{"formula": "monoclinic HfO2", "sg": "P21/c", "case": "S on O's site next to Sr on Hf's site, charge +1, spin 1/2, on the O site with 3 Hf at a mean 2.08 Å, about C1 symmetry, nucleus: O with 4 Hf at 2.12 to 2.28 Å, 2.8 Å from the atom with the most spin", "xc": "r2SCAN on HSE06 geometries", "remark": "this charge is never the stable one", "quadrupole coupling eQVzz/h of ¹⁷O [MHz]": -1.01, "net spin on the atom (in its Voronoi cell) [electrons]": 0.015}
{"formula": "bixbyite In2O3", "sg": "Ia-3", "case": "N replacing O next to Zn replacing In (N_O–Zn_In), charge +2, spin 1, on the In site with 6 O at a mean 2.19 Å, about C1 symmetry, nucleus: O with 4 In at 2.15 to 2.24 Å, 2.98 Å from the atom with the most spin", "xc": "HSE", "principal ¹⁷O hyperfine value (smallest in size) [MHz]": -1.57, "principal ¹⁷O hyperfine value (middle in size) [MHz]": -2.46, "principal ¹⁷O hyperfine value (largest in size) [MHz]": -7.21, "core-polarization part of the isotropic ¹⁷O hyperfine coupling [MHz]": 1.64}
{"formula": "loss of one O atom from adsorbed RuO4 to the Ru(10-15) surface, leaving RuO3* and O*, at a hydrogen precoverage of 14.8 atoms per nm²", "case": "1.35 nm² cell", "xc": "r2SCAN+rVV10//rev-vdW-DF2", "remark": "the same calculation in rev-vdW-DF2 missed its lab check on clean surfaces' barriers; the layer has a lower arrangement that the search missed; further bonds break past the saddle", "energy of the transition state relative to the gas-phase reactant [eV]": -4.98, "energy of the transition state less that on the clean surface, both relative to the gas [eV]": 2.27}
{"formula": "α-cristobalite SiO2(101) with 2.4 OSiMe3 and 2.4 OH per nm²", "case": "C atom (in a molecule with no bond to the surface; bonded to 3 H and N; one of 4 alike) of intact adsorbed Mo(NtBu)2(NMe2)2, coverage 0.61 per nm²", "xc": "HSE06 ΔSCF on r2SCAN+rVV10 geometries", "remark": "not checked against measurements; one of several forms of this termination", "core-level C 1s binding-energy shift (relative to C bonded to 3 H and N in gaseous Mo(NtBu)2(NMe2)2) [eV]": -0.85}
{"formula": "heavily doped InGaZnO4 (R3m) in which 1.4×10²¹ lanthanum atoms per cm³ replace 11.1% of the zinc atoms", "case": "crystal with Ga and Zn in separate layers, periodic array of neutral dopants, at the undoped r2SCAN lattice, no spin-orbit coupling", "xc": "TASK on r2SCAN geometries", "remark": "the same calculation in HSE06 missed its lab check", "computed change in the band gap on doping (between the host-like band edges) [eV]": 0.185}
{"formula": "OOH on N(CH3)2/Mo(110) at a precoverage of 4.5 N(CH3)2/nm²", "case": "1.12 nm² cell", "xc": "rev-vdW-DF2", "remark": "this method missed its lab check on clean surfaces", "formation energy (against H2O(g) and H2(g)) [eV]": 3.56}
{"formula": "AlN", "case": "Li replacing Al (Li_Al), net spin 1 μB at charge -1 and 0 μB at charge -2", "xc": "DD-r2SCAN", "remark": "from an extrapolated curve; such barriers missed their lab check, and real ones can be far lower", "classical capture barrier from the configuration-coordinate curves (hole capture at charge -2) [eV]": 0.88}
{"formula": "non-crystalline In–Ga–Zn oxide with [In]:[Ga]:[Zn] = 3:1:1", "case": "O atom (bonded to 3 In and 1 Ga at 1.91 to 2.38 Å), defect-free, quenched sample 8", "xc": "r²SCAN", "remark": "such values missed their lab check; a learned potential made the glass", "quadrupole coupling C_Q of ¹⁷O [MHz]": 2.91, "field-gradient asymmetry η": 0.87}